Bi4Sb2Se4Te5 in P1, silicon substitutional on antimony (Si_Sb) (next to 4 Se and 2 Te), 1 in every 4 substituted by r2SCAN+rVV10 -> substitution energy 0.70 eV
Cs2CaCd2O4 in C2/m, fluorine substitutional on oxygen (F_O) (6-fold site), 1 in every 12 substituted by DFT-HSE06 (remark: doubtful: it includes the strain energy of another functional's geometry) -> substitution energy -1.07 eV
Li2SiO3 in Cmc21, Ge substituting for Si, 1 in 6 by DFT-r2SCAN -> substitution energy 3.73 eV
Ti2MoPd in P4/mmm, tungsten substitutional on molybdenum (W_Mo), 1 in every 8 substituted by SevenNet-0 (machine-learned potential) -> substitution energy 0.28 eV
CsLiFeS2 in Cmme, As substituting for S, 1 in 12 by N12 (remark: doubtful: it includes the strain energy of another functional's geometry) -> substitution energy 1.86 eV
Y2Sc2GaN5 in R-3m, In substituting for Sc, 1 in 6 by DFT-HSE06 (remark: doubtful: it includes the strain energy of another functional's geometry) -> substitution energy 4.78 eV
Cu2Al3 in P-3m1, germanium substitutional on aluminum (Ge_Al) (6-fold site), 1 in every 18 substituted by DFT-r2SCAN -> substitution energy 1.19 eV
kesterite Cu2ZnSnSe4 in I-4, sulfur substitutional on selenium (S_Se), 1 in every 20 substituted by WC (remark: doubtful: it includes the strain energy of another functional's geometry) -> substitution energy -0.49 eV
Nb6CP2 in C2/m, titanium substitutional on niobium (Ti_Nb) (14-fold site), 1 in every 18 substituted by rMS-RPBEl (remark: doubtful: it includes the strain energy of another functional's geometry) -> substitution energy -0.43 eV
Ca3Au4Sn in R-3m, copper substitutional on gold (Cu_Au) (14-fold site), 1 in every 16 substituted by DFT (LDA) (remark: doubtful: it includes the strain energy of another functional's geometry) -> substitution energy 1.54 eV
WFe4Zn in F-43m, Au substituting for Fe, 1 in 16 by DFT-r2SCAN -> substitution energy 1.34 eV
TaNb2VN4 in Pmm2, lead substitutional on tantalum (Pb_Ta), 1 in every 4 substituted by DFT-PBEsol -> substitution energy 7.62 eV
ilmenite LiNbO3, silicon substitutional on oxygen (Si_O), 1 in every 24 substituted by DFT (LDA) (remark: doubtful: it includes the strain energy of another functional's geometry) -> substitution energy 7.11 eV
β-GaSe in P63/mmc, Ni substituting for Se, 1 in 16 by r2SCAN+rVV10 -> substitution energy 3.29 eV
1T-HfTe2, zinc substitutional on hafnium (Zn_Hf), 1 in every 9 substituted by OFR2 (remark: doubtful: it includes the strain energy of another functional's geometry) -> substitution energy 3.09 eV
CuInSTe in Cc, phosphorus substitutional on tellurium (P_Te), 1 in every 8 substituted by PET-OMat-S (machine-learned potential) -> substitution energy 0.46 eV
Zn2In2S5 in R3m, phosphorus substitutional on sulfur (P_S) (next to 1 Zn), 1 in every 20 substituted by r2SCAN+D4 -> substitution energy 2.34 eV
Hf2PtS6 in P-3m1, iodine substitutional on sulfur (I_S) (site 3 of 3), 1 in every 24 substituted by optB86b-vdW (remark: doubtful: it includes the strain energy of another functional's geometry) -> substitution energy 0.88 eV
SrZnO2 in R-3m, S substituting for O, 1 in 14 by DFT-PBEsol -> substitution energy 1.99 eV
TaIr in I41/amd, niobium substitutional on tantalum (Nb_Ta), 1 in every 18 substituted by optB86b-vdW (remark: doubtful: it includes the strain energy of another functional's geometry) -> substitution energy 0.10 eV
KZnB3O6 in P-1, Bi substituting for Zn, 1 in 4 by DFT-HSE06 -> substitution energy 3.09 eV
HfNi2Si2 in I4/mmm, Sn substituting for Si, 1 in 10 by DFT-r2SCAN -> substitution energy 2.18 eV
ZrNb3C4 in R-3m, Si substituting for C (next to 3 Nb and 3 Zr), 1 in 16 by BEEF-vdW (remark: doubtful: it includes the strain energy of another functional's geometry) -> substitution energy 3.08 eV
Zr4MoIn3 in P4/mmm, Hf substituting for Zr (13-fold site), 1 in 16 by DFT-HSE06 -> substitution energy 0.03 eV
Cd2HgSeTe2 in C2, arsenic substitutional on tellurium (As_Te), 1 in every 8 substituted by PET-MAD-S 1.6 (machine-learned potential) -> substitution energy 0.93 eV
Sn2OF5 in C2/m, nitrogen substitutional on oxygen (N_O), 1 in every 4 substituted by SevenNet-l3i5 (machine-learned potential) -> substitution energy 3.96 eV
Zr10Si7 in P-31m, tin substitutional on silicon (Sn_Si) (6-fold site), 1 in every 21 substituted by BEEF-vdW (remark: doubtful: it includes the strain energy of another functional's geometry) -> substitution energy 2.13 eV
Ta5Si3 in Fmmm, Pt substituting for Si (10-fold site), 1 in 12 by DFT-r2SCAN (remark: doubtful) -> substitution energy 0.16 eV
MnNi3Se4 in P-43m, sulfur substitutional on selenium (S_Se), 1 in every 16 substituted by DFT-r2SCAN -> substitution energy -0.42 eV
CsKZnSn in Amm2, sodium substitutional on potassium (Na_K), 1 in every 8 substituted by DFT-HSE06 (remark: doubtful: it includes the strain energy of another functional's geometry) -> substitution energy 0.28 eV
Zr6RhAl2 in P-62m, germanium substitutional on aluminum (Ge_Al), 1 in every 6 substituted by DFT-PBEsol -> substitution energy -1.03 eV
Ba3SiO in Pnma, nitrogen substitutional on oxygen (N_O), 1 in every 8 substituted by MACE-MPA-0+D3(BJ) (machine-learned potential) -> substitution energy 4.17 eV